Simulation summary

DFT (PBEsol) predicts that a neutral Ti vacancy defect in CrTi2ZrN4 (space group I4/mmm) (simulation box of 32 atoms) has a density of states within about 0.4 eV of the Fermi level of 0.408 states/eV per atom, a spin polarisation near the Fermi level of 7.43 %, a net spin moment of the cell of 9.161 μB and a largest spin moment on one atom of 1.970 μB. DFT (PBEsol) predicts that V2PdAu5 (space group I4/mmm) has a volume of 16.1 Å³/atom. DFT (r2SCAN) predicts that a neutral K vacancy defect in ordered Cs1.5K0.5S (space group P-4m2) (simulation box of 24 atoms) has a net spin moment of the cell of 1 μB and a largest spin moment on one atom of 0.168 μB. r2SCAN+SOC gives a neutral Ti-on-Nb antisite (site 3 of 3) in Nb3TiC2Sn2 (space group P3m1) (simulation box of 32 atoms) a density of states within about 0.4 eV of the Fermi level of 0.507 states/eV per atom. HISS predicts that the (001) surface of Ba2TaO4 (space group I4/mmm) (19.9 Å film) (remark: doubtful) has a work function of 2.58 eV. DFT (PBEsol) predicts that the KAs(001) surface (space group P212121) (slab thickness = 5.8 Å) has an electron affinity of 1.15 eV. DFT (r2SCAN) gives Fe4Co3Ni9 (space group R-3m) a formation energy of -0.11 eV/atom. DFT (PBEsol) gives the (11-20) surface of Li2S (space group P63/mmc) (9.7 Å film) an electron affinity of 1.86 eV. mTASK predicts that an I substitutional on Se in RbCrSe2 (space group P-3m1) (on 1 of 18 sublattice sites) has a net spin moment of the cell of 28 μB and a largest spin moment on one atom of 3.777 μB. DFT (PBEsol) predicts that an In substitutional on Sr (9-fold site) in Sr2BN2F (space group Pnma) (on 1 of 16 sublattice sites) has a net spin moment of the cell of 1 μB and a largest spin moment on one atom of 0.149 μB. WC predicts that the YZr4N4(001) surface (space group I4/m) (slab thickness = 9.1 Å) has a density of states within about 0.2 eV of the Fermi level of 0.498 states/eV per atom. DFT (r2SCAN) gives the (10-10) surface of Au5Sn (space group R32) (8.8 Å film) (remark: doubtful: it includes the strain energy of another functional's geometry) a surface energy of 0.72 J/m2. hybrid DFT (HSE06) predicts that Au4Ag (space group C2/m) has a density of states within about 0.4 eV of the Fermi level of 0.226 states/eV per atom. rev-vdW-DF2 gives a neutral Ga vacancy defect (site 2 of 2) in ordered Mg0.5Zn0.5Rh2Ga (space group P4/mmm) (32-atom supercell, referenced to the pure elements) (remark: doubtful: it includes the strain energy of another functional's geometry) a formation energy of 3.99 eV. DFT-LDA predicts that the CoGaGe(100) surface (space group P4/nmm) (slab thickness = 7.8 Å) has a net magnetic moment of 0.00 μB/atom. PET-OMat-S (machine-learned potential) predicts that a Ga substitutional on Si (next to 6 Fe, 1 Mn and 6 Si) in MnFe3Si4 (space group R3) (on 1 of 16 sublattice sites) has a substitution energy of 1.18 eV. DFT (PBEsol) predicts that the (11-20) surface of LiAuC2 (space group P-6m2) (9.4 Å film) has a computed smallest direct gap of 1.067 eV. hybrid DFT (HSE06) gives a neutral Au vacancy defect (site 2 of 4) in Au8Cu4Bi (space group C2/m) (26-atom supercell, referenced to the pure elements) (remark: doubtful: it includes the strain energy of another functional's geometry) a formation energy of 0.70 eV. DFT-LDA gives Ag6Al (space group R-3) a density of states within about 0.2 eV of the Fermi level of 0.304 states/eV per atom. r2SCAN+D3(BJ) gives ZrMo3S8 (space group Imm2) a lattice constant a of 3.253 Å, a lattice constant b of 24.44 Å and a lattice constant c of 5.678 Å. DFT (PBEsol) predicts that a Cu substitutional on Ag in AuAgF6 (space group P312) (on 1 of 6 sublattice sites) has a computed widest gap near the Fermi level of 0.292 eV and a computed gap between filled and empty levels of 0.292 eV. hybrid DFT (HSE06) gives the Ag4SnSb(110) surface (space group P4/mmm) (slab thickness = 10.5 Å) a density of states within about 0.2 eV of the Fermi level of 0.240 states/eV per atom. DFT (PBEsol) gives the orthorhombic-I ZrO2(010) surface (space group Pbca) (slab thickness = 15.1 Å) an electron affinity of 3.64 eV. In experiments on ZrO2 (phase not stated), the electron affinity is 2.5 eV. DFT (r2SCAN) gives NaBeP (space group P4/nmm) a mean electron effective mass of 0.45 m_e.